Task: estimate the SOGGA11 result for a neutral Ti-on-Pd antisite in Ti3Ir2Pd (P4/mmm) (24-atom cell, from the pure elements).
Answer: E_f 1.35 eV

Task: estimate the SOGGA result for a neutral Al-site vacancy (VAl) in BaAu2AlSn (P4/nmm) (30-atom cell, from the pure elements) (remark: doubtful: it includes the strain energy of another functional's geometry).
Answer: E_f 1.52 eV

Q: What does r²SCAN+SOC give for a neutral Rh-site vacancy (VRh) (next to 3 Cu and 9 Rh) in Rh3Cu (P-6m2) (36-atom cell, Cu-rich) (remark: doubtful: it includes the strain energy of another functional's geometry)?
A: The E_f is 1.78 eV.

Q: What does r2SCAN give for a neutral Tl antisite on the Si site (TlSi) in Tl2MnSiSe4 (I-42m) (32-atom cell, from the pure elements) (remark: not the ground state)?
A: The E_f is 1.86 eV.

Q: What does PET-OMAD-S (machine-learned potential) give for a neutral S-site vacancy (VS) in InGaSSe (Pmn21) (32-atom cell, from the pure elements)?
A: The E_f is 2.19 eV.

Q: What does AM05 give for a neutral In-site vacancy (VIn) (site 2 of 4) in In4GaP2Sb3 (P1) (30-atom cell, from the pure elements) (remark: doubtful: it includes the strain energy of another functional's geometry)?
A: The E_f is 3.07 eV.

Task: estimate the r2SCAN result for a neutral La vacancy in BaLaMn2S5 (P4/mmm) (36-atom cell, from the pure elements) (remark: not the ground state).
Answer: E_f 8.50 eV

Task: estimate the r2SCAN result for a neutral native Co interstitial (Co_i) in CoIrSi4 (P4/mmm) (24-atom cell, from the pure elements).
Answer: E_f 0.14 eV

Task: estimate the r2SCAN result for a neutral F vacancy (6-fold site) in Rb2PdF5 (P4/mmm) (32-atom cell, from the pure elements).
Answer: E_f 2.69 eV

Q: What does r2SCAN give for a neutral Zn-site vacancy (VZn) (site 2 of 5) in CdZn5O6 (Cm) (24-atom cell, from the pure elements)?
A: The E_f is 5.83 eV.

Task: estimate the HSE06 result for a neutral Al-on-La antisite (7-fold site) in La2AlSi (Pmc21) (32-atom cell, from the pure elements) (remark: doubtful: it includes the strain energy of another functional's geometry).
Answer: E_f 2.12 eV

Task: estimate the OFR2 result for a neutral Mo-site vacancy (VMo) (next to 8 Mo) in TiNb2Mo3 (Cmm2) (24-atom cell, from the pure elements) (remark: doubtful: it includes the strain energy of another functional's geometry).
Answer: E_f 3.64 eV

Q: What does SOGGA give for a neutral Sc vacancy (site 2 of 2) in Sc2SeS (R3m) (52-atom cell, from the pure elements) (remark: doubtful: it includes the strain energy of another functional's geometry)?
A: The E_f is 2.38 eV.

Task: estimate the PBEsol result for a neutral Zr-site vacancy (VZr) in ZrIrIn5 (P4/mmm) (28-atom cell, from the pure elements).
Answer: E_f 0.56 eV

Task: estimate the rev-vdW-DF2 result for a neutral W-on-Mo antisite (next to 4 S and 2 Te) in W2Mo2S5Te3 (Pm) (24-atom cell, from the pure elements) (remark: doubtful: it includes the strain energy of another functional's geometry).
Answer: E_f 0.25 eV

Task: estimate the AM05 result for a neutral In-site vacancy (VIn) in InAlPSb (Pmc21) (32-atom cell, from the pure elements) (remark: doubtful: it includes the strain energy of another functional's geometry).
Answer: E_f 2.06 eV